First-principles data

Compound  Symmetry  Theory  Remark  Result
MoNi$_{2}$Se$_{5}$  P3m1  r2SCAN+rVV10  -  enthalpy of formation -0.5 eV atom⁻¹
BaAuInO4  C2/m  r²SCAN  -  enthalpy of formation -1.6 eV atom⁻¹
AlGeBi  I4$_{1}$md  r2SCAN+rVV10  -  magnetization M 0.0 μ_B/atom
MnLaSrSbO$_{6}$(11-2) surface  Pc  r2SCAN+U  may be polar  surface energy 1.1 J m⁻²